DFT results

RbEuHf2O6 (P-31m) by r2SCAN => volume per atom 19.7 Å3/atom